Q: What does r2SCAN+rVV10 give for antipolar orthorhombic (Pbca) HfO2 with Sc on 6.25% of the cation sites and Mo on 3.12% of the cation sites (stress-free, one quasi-random Hf29Sc2MoO64 cell) (remark: not checked against measurements)?
A: The energy relative to the polar Pca21 phase is -16.7 meV per formula unit.

Q: What does HSE06 on r2SCAN+rVV10 geometries give for Pr-substituted Pbca HfO$_2$ (antipolar orthorhombic), Pr/(all cations) = 6.25%, compensating O vacancy site fraction = 1.56% (cell and ions relaxed to zero stress, single Hf$_{30}$Pr$_2$O$_{63}$ SQS cell) (remark: not checked against measurements)?
A: The energy relative to the polar Pca21 phase is -8.7 meV per formula unit.